Calculated properties

## CsDyMgTe3 (Cmcm, orthorhombic)
r²SCAN+rVV10 results
ρ_calc: 5.26 g/cm3
energy relative to the most stable decomposition products: -8 meV atom⁻¹

## YNiAl (P-62m, hexagonal)
DFT-r2SCAN results
atomic volume: 18.1 A^3/atom